Calculated properties

Crystal; Case; Method; Remark; Core-level Rh 3d5/2 binding energy (from the Fermi level, calibrated to one measured line) [eV]; Core-level Rh 3d5/2 binding-energy shift (relative to the substrate's own line) [eV]; Initial-state part of the Rh 3d5/2 shift (relative to the substrate's own line) [eV]; Final-state (screening) part of the Rh 3d5/2 shift (relative to the substrate's own line) [eV]
clean Rh(111); "surface Rh atom (bonded to H and 9 Rh, and to As of the adsorbate; 0.1 Å above the adsorbate-free surface's top heavy atom; one of 3 alike) beside reacted AsH3 (split into As (on Rh) and 3 × H (on Rh)), θ = 1.01 nm⁻²"; r²SCAN ΔSCF on r²SCAN+rVV10 geometries; "its lab check passed, but had no case like this; other products may be lower"; 307.07; -0.15; -0.36; 0.21